Simulation summary

amorphous In2O3, O atom (bonded to 4 In; 3.88 Å from the defect) at interstitial H (charge -1; as a hydroxyl; nearest metals In at 2.6 Å, In at 2.7 Å, In at 2.7 Å, In at 2.9 Å and In at 3.5 Å) by r2SCAN meta-GGA (remark: such values missed their lab check; a learned potential made the glass; it may ionize in a larger cell; metals trap two of the electrons, and in HSE06 such forms are almost never as stable as charge +1; includes a lasting rearrangement of the glass) -> oxygen-17 quadrupolar coupling C_Q -1.62 MHz, quadrupolar asymmetry parameter ηQ 0.70
amorphous In-Ga-Zn oxide (In:Ga:Zn = 1:3:2), O atom (bonded to 1 In, 1 Ga and 1 Zn; 3.07 Å from the defect) at interstitial H (charge +1; as a hydroxyl; nearest metals Zn at 2.5 Å, Zn at 2.5 Å, In at 2.6 Å, In at 2.7 Å and In at 2.8 Å) by LAK on r²SCAN geometries (remark: such values missed their lab check; a learned potential made the glass) -> oxygen-17 quadrupolar coupling C_Q 3.74 MHz
amorphous InGaO_x (In/Ga = 1/5), O atom (bonded to 1 In and 2 Ga; 3.16 Å from the defect) at interstitial H (charge +1; as a hydroxyl; nearest metals Ga at 2.4 Å, Ga at 2.5 Å, Ga at 2.6 Å, Ga at 2.8 Å and Ga at 3.1 Å) by HSE06 on r²SCAN geometries (remark: such values missed their lab check; a learned potential made the glass; includes a lasting rearrangement of the glass) -> oxygen-17 quadrupolar coupling C_Q 6.59 MHz
amorphous Ga-Zn oxide (Ga:Zn = 1:5), O atom (bonded to 3 Ga; 3.03 Å from the defect) at an O vacancy holding one H (charge +1; as H on metal; the missing O was bonded to 1 Ga and 3 Zn; nearest metals Ga at 1.8 Å, Zn at 2.1 Å, Zn at 2.6 Å, Zn at 2.8 Å and Ga at 3.2 Å) by HSE06 on r²SCAN geometries (remark: such values missed their lab check; a learned potential made the glass) -> oxygen-17 quadrupolar coupling C_Q 4.62 MHz
a-InGaZnO (In:Ga:Zn = 1:1:4), O atom (bonded to 2 In, 1 Ga and 1 Zn at 1.84 to 2.17 Å), melt-quench model no. 6, without defects by HSE06 on r²SCAN geometries (remark: such values missed their lab check; a learned potential made the glass) -> oxygen-17 quadrupolar coupling C_Q -2.27 MHz
amorphous InZnO_x (In/Zn = 1/2), O atom (bonded to 2 In and 2 Zn; 3.46 Å from the defect) at interstitial H (charge +1; as a hydroxyl; nearest metals Zn at 2.3 Å, Zn at 2.4 Å, Zn at 2.6 Å, Zn at 2.6 Å and Zn at 2.6 Å) by HSE06 on r²SCAN geometries (remark: such values missed their lab check; a learned potential made the glass; the sign means little, as η is near 1) -> oxygen-17 quadrupolar coupling C_Q -2.26 MHz
amorphous InGaO_x (In/Ga = 1/2), O atom (bonded to 2 In and 1 Ga at 1.84 to 2.17 Å), melt-quench model no. 7, without defects by HSE06 on r²SCAN geometries (remark: such values missed their lab check; a learned potential made the glass) -> oxygen-17 quadrupolar coupling C_Q 4.34 MHz
a-InGaZnO (In:Ga:Zn = 2:3:1), O atom (bonded to 1 In and 3 Ga; 2.95 Å from the defect) at an O vacancy holding two H (charge +2; as one H on metal and a hydroxyl; the missing O was bonded to 1 In, 2 Ga and 1 Zn; nearest metals Ga at 1.8 Å, Ga at 2.3 Å, In at 2.4 Å, Zn at 2.8 Å and Ga at 3.4 Å) by r2SCAN meta-GGA (remark: such values missed their lab check; a learned potential made the glass) -> oxygen-17 quadrupolar coupling C_Q 3.00 MHz, quadrupolar asymmetry parameter ηQ 0.55
a-InGaZnO (In:Ga:Zn = 4:1:1), O atom (bonded to 1 In, 1 Ga and 1 Zn at 1.82 to 2.11 Å), melt-quench model no. 5, without defects by r2SCAN meta-GGA (remark: such values missed their lab check; a learned potential made the glass) -> oxygen-17 quadrupolar coupling C_Q 4.81 MHz, quadrupolar asymmetry parameter ηQ 0.45
a-InGaZnO (In:Ga:Zn = 3:1:2), O atom (of a hydroxyl; neighbours In at 2.25 Å (which has 5 O), In at 2.27 Å (5 O), In at 2.51 Å (7 O); H at 0.979 Å; 0.98 Å from the defect) at interstitial H (charge +1; as a hydroxyl; nearest metals Zn at 2.5 Å, In at 2.5 Å, In at 2.8 Å, In at 2.9 Å and Ga at 2.9 Å) by LAK on r²SCAN geometries (remark: such values missed their lab check; a learned potential made the glass) -> oxygen-17 quadrupolar coupling C_Q -5.70 MHz, quadrupolar asymmetry parameter ηQ 0.24
a-InGaZnO (In:Ga:Zn = 5:1:6), O atom (bonded to 2 In and 2 Zn; 2.65 Å from the defect) at an O vacancy with one H 2.7 Å away (charge -1; as H on metal; the missing O was bonded to 1 In and 3 Zn; the metals nearest to the vacant site are Zn at 1.6 Å, Zn at 1.8 Å, In at 2.0 Å, Zn at 2.2 Å and Zn at 3.1 Å) by r2SCAN meta-GGA (remark: such values missed their lab check; a learned potential made the glass; it may ionize in a larger cell; metals trap two of the electrons, and in HSE06 such forms are almost never as stable as charge +1) -> oxygen-17 quadrupolar coupling C_Q 1.99 MHz, quadrupolar asymmetry parameter ηQ 0.26
a-InGaZnO₄ obtained at a quenching rate of 3 K ps⁻¹, O atom (bonded to 1 In, 1 Ga and 2 Zn; 2.74 Å from the defect) at an O vacancy with one H 4.4 Å away (charge +1; as H on metal; the missing O was bonded to 2 Ga and 1 Zn; the metals nearest to the vacant site are Ga at 1.8 Å, Ga at 2.0 Å, Zn at 2.7 Å, Zn at 2.9 Å and Zn at 3.2 Å) by LAK on r²SCAN geometries (remark: such values missed their lab check; a learned potential made the glass; the sign means little, as η is near 1) -> oxygen-17 quadrupolar coupling C_Q 2.46 MHz
amorphous InGaO_x (In/Ga = 2/1), O atom (bonded to 3 In and 1 Ga at 1.91 to 2.52 Å), melt-quench model no. 4, without defects by r2SCAN meta-GGA (remark: such values missed their lab check; a learned potential made the glass; the sign means little, as η is near 1) -> oxygen-17 quadrupolar coupling C_Q -3.02 MHz, quadrupolar asymmetry parameter ηQ 0.96
amorphous In-Ga-Zn oxide (In:Ga:Zn = 1:3:6), O atom (bonded to 1 In, 1 Ga and 1 Zn at 1.83 to 2.17 Å), defect-free, quenched sample 6 by HSE06 on r²SCAN geometries (remark: such values missed their lab check; a learned potential made the glass) -> oxygen-17 quadrupolar coupling C_Q 5.01 MHz
a-InGaZnO (In:Ga:Zn = 1:4:1), O atom (bonded to 1 In, 1 Ga and 1 Zn at 1.90 to 2.10 Å), melt-quench model no. 8, without defects by HSE06 on r²SCAN geometries (remark: such values missed their lab check; a learned potential made the glass) -> oxygen-17 quadrupolar coupling C_Q 5.45 MHz
amorphous InZnO_x (In/Zn = 1/1), O atom (bonded to 3 In and 1 Zn; 3.23 Å from the defect) at an O vacancy (charge 0; the missing O was bonded to 1 In and 3 Zn; nearest metals In at 1.9 Å, Zn at 2.0 Å, Zn at 2.3 Å, Zn at 2.4 Å and In at 2.9 Å) by HSE06 on r²SCAN geometries (remark: such values missed their lab check; a learned potential made the glass; it may ionize in a larger cell) -> oxygen-17 quadrupolar coupling C_Q 4.13 MHz